Simulation summary

CrB-type YGe in Cmcm; HSE06; density of states within about 0.2 eV of the Fermi energy 0.384 states/eV per atom; average band velocity magnitude at E_F 6.052 10⁵ m/s
IrHf₂Si₂ (100) surface in P4/mbm, #127, 12.4 Å film; optPBE-vdW; density of states within about 0.2 eV of the Fermi energy 0.352 states/eV per atom
PtHfSe₂Te₂, ultrathin sheet; r2SCAN; computed widest DOS gap near the Fermi level E_F 0.390 eV; computed HOMO-LUMO gap 0.390 eV
MoW₃ in P4/mmm, #123, neutral Mo_W (next to 4 Mo and 4 W), 32-atom cell, W-rich; PBEsol; formation energy 0.0 eV
AlSc₄YN₆ in Pm, #6, neutral V_Sc (site 2 of 4), 24-atom cell; AM05 (remark: doubtful: the moment doesn't fit the electron count, so bands are partly filled on this k-mesh); total spin moment per cell 0.633 μ_B; highest spin moment of any atom 0.162 μ_B
Mg3CdPt6Si2 in R3m; N12 (remark: doubtful: the average over energy may be far from the value at the Fermi level itself, and can even change the other way); density of states within about 0.4 eV of the Fermi energy 0.266 states/eV per atom
Ni₂Ir₄W₃Mo₃ in Imm2, #44; MACE-MPA-0 (machine-learned potential); K_0 305 GPa
GaV₄SiN₂ in P6̄m2, #187, In_V (site 1 of 2), 1 in 16; rSCAN (remark: doubtful: it includes the strain energy of another functional's geometry); ΔE_sub 4.3 eV
Ni₂PdPt in R3̄m, #166; SevenNet-0 (machine-learned potential); K_0 206 GPa
Li4Ba2SrCaP4 in C2/m; LDA (remark: doubtful); electron band mass 0.44 m_e
VInCsCl₆ in P312, #149; r2SCAN+rVV10 (remark: not the ground state); highest spin moment of any atom 2.564 μ_B
Li2WF6 in P-31m, neutral W interstitial, 27-atom cell, from the pure elements; r2SCAN; formation energy 2.5 eV
IrGe₄ in P3₁21, #152; GAM; density of states within about 0.4 eV of the Fermi energy 0.232 states/eV per atom
Zn₆AgPt₅ (010) surface in Cmmm, #65, 12.0 Å film; r2SCAN+SOC (remark: doubtful: it includes the strain energy of another functional's geometry); surface energy 1.7 J m-2
IrSr₂O₃, (100) slab, about 7 Å thick (on the ordered crystal's own axes), with Co for the outermost Ir; PBEsol+DMFT; largest persistent d-electron local moment in the paramagnet 2.473 μ_B; highest instantaneous on-site magnetic moment of the d electrons 2.605 μ_B
PdTi₅ (110) surface in P4/mmm, #123, 8.2 Å film; r2SCAN+rVV10; density of states within about 0.2 eV of the Fermi energy 1.053 states/eV per atom